CaLaIrZn (space group #5)
functional: optB88-vdW
near-Fermi-level density of states (DOS, window half-width ≈ 0.4 eV): 0.661 states/eV per atom

Hf2Ti2VN5 (space group #166), neutral Hf on the Ti site, 40 atoms per supercell
functional: r²SCAN-L
near-Fermi-level density of states (DOS, window half-width ≈ 0.4 eV): 0.429 states/eV per atom

Ti2TaNbN4 (space group #139)
functional: LDA
near-Fermi-level density of states (DOS, window half-width ≈ 0.4 eV): 0.452 states/eV per atom

YbRh6P4 (space group #143)
functional: r²SCAN+SOC
near-Fermi-level density of states (DOS, window half-width ≈ 0.4 eV): 1.290 states/eV per atom

Y2Au3AgGa4 (space group #115), neutral Au on the Y site, 30 atoms per supercell
functional: HSE06
near-Fermi-level density of states (DOS, window half-width ≈ 0.4 eV): 0.356 states/eV per atom

La6RhZn2 (space group #189), neutral Rh on the Zn site, 27 atoms per supercell
functional: vdW-DF2
near-Fermi-level density of states (DOS, window half-width ≈ 0.4 eV): 1.258 states/eV per atom

VMn2Al5 (space group #139)
functional: PBEsol
near-Fermi-level density of states (DOS, window half-width ≈ 0.4 eV): 0.514 states/eV per atom
spin polarization near E_F: -29.11 %
maximum atom-resolved spin moment: 2.125 μ_B

Nb3In (space group Pm-3n), Zr substituting for Nb, 1 in 24
functional: r2SCAN
near-Fermi-level density of states (DOS, window half-width ≈ 0.4 eV): 1.162 states/eV per atom

MoPt2Si3 (space group Pmc21)
functional: WC
near-Fermi-level density of states (DOS, window half-width ≈ 0.4 eV): 0.215 states/eV per atom

Ti2Pt3Pd3 (space group #194)
functional: r2SCAN
near-Fermi-level density of states (DOS, window half-width ≈ 0.4 eV): 0.356 states/eV per atom

Pt7Cu5 (space group Pmm2)
functional: optB86b-vdW
near-Fermi-level density of states (DOS, window half-width ≈ 0.4 eV): 0.764 states/eV per atom

Fe3Pt (space group #223), neutral Fe vacancy, 32 atoms per supercell
functional: PBEsol
near-Fermi-level density of states (DOS, window half-width ≈ 0.4 eV): 0.865 states/eV per atom
spin polarization near E_F: -45.93 %
total spin moment m_s of the cell: 65.97 μ_B
maximum atom-resolved spin moment: 2.915 μ_B

PdAl2 (space group #225), substitutional Fe on the Al site, 1 out of 16
functional: r2SCAN
near-Fermi-level density of states (DOS, window half-width ≈ 0.4 eV): 0.422 states/eV per atom
spin polarization near E_F: -10.32 %
total spin moment m_s of the cell: 3.122 μ_B
maximum atom-resolved spin moment: 3.300 μ_B

Ti7VSi8 (space group #47)
functional: AM05
near-Fermi-level density of states (DOS, window half-width ≈ 0.4 eV): 0.642 states/eV per atom

ZrTaCSn (space group #164), substitutional B on the C site (next to 6 Zr), 1 out of 8
functional: HISS
near-Fermi-level density of states (DOS, window half-width ≈ 0.4 eV): 0.286 states/eV per atom

Ca3Ga5 (space group #11)
functional: PBEsol
near-Fermi-level density of states (DOS, window half-width ≈ 0.4 eV): 0.328 states/eV per atom

Y4Rh3Au (space group #123), neutral Au on the Rh site (site 1 of 2), 32 atoms per supercell
functional: r2SCAN
near-Fermi-level density of states (DOS, window half-width ≈ 0.4 eV): 0.536 states/eV per atom

Y3Pt4Ge4 (space group #12)
functional: vdW-DF2
near-Fermi-level density of states (DOS, window half-width ≈ 0.4 eV): 0.424 states/eV per atom

La2Ni3IrSn4 (space group #21), substitutional Ga on the Sn site (site 2 of 3), 1 out of 12
functional: BEEF-vdW
near-Fermi-level density of states (DOS, window half-width ≈ 0.4 eV): 0.669 states/eV per atom

Ca2ZrPd9 (space group #123), neutral Pd vacancy (site 3 of 4), 24 atoms per supercell
functional: r2SCAN
near-Fermi-level density of states (DOS, window half-width ≈ 0.4 eV): 0.484 states/eV per atom

WMo3 (space group Pm-3n)
functional: r²SCAN-L
near-Fermi-level density of states (DOS, window half-width ≈ 0.4 eV): 0.607 states/eV per atom

ordered YTe0.5Se0.5 (space group #194)
functional: r2SCAN
near-Fermi-level density of states (DOS, window half-width ≈ 0.4 eV): 0.359 states/eV per atom

Zr2Nb2CN (space group #99), neutral C on the N site, 24 atoms per supercell
functional: r2SCAN
near-Fermi-level density of states (DOS, window half-width ≈ 0.4 eV): 0.637 states/eV per atom

HfVS2Se2, neutral Hf vacancy in a sheet, 36 atoms per supercell
functional: HSE06
near-Fermi-level density of states (DOS, window half-width ≈ 0.4 eV): 0.152 states/eV per atom
spin polarization near E_F: 28.20 %
total spin moment m_s of the cell: 2.842 μ_B
maximum atom-resolved spin moment: 1.212 μ_B